Computed values

PdAuAl2 (Fm-3m) was studied in RPA@r²SCAN, where its formation enthalpy equals -0.57 eV atom⁻¹.
Ni3Te4 (R-3m) was studied in DFT (LDA) (remark: doubtful: it includes the strain energy of another functional's geometry), where its formation enthalpy equals -0.16 eV atom⁻¹.
Within DFT-PBEsol, MnFe3Pb4 (R3) is found to have a formation enthalpy of 0.55 eV atom⁻¹.
CaAuP (P-6m2) was studied in DFT (r2SCAN), where its formation enthalpy equals -1.01 eV atom⁻¹.